Calculated properties

PBEsol run on perovskite phase of CaTiO3, (001) epilayer, in-plane strain ε_∥ = -2%, space group Pm, pseudocubic a ≤ b (remark: the same calculation in PBEsol on the r2SCAN+rVV10 structure missed its lab check) finished: electronic dielectric constant along a = 6.17, ε^∞_bb = 6.16, ε_∞ along c = 5.78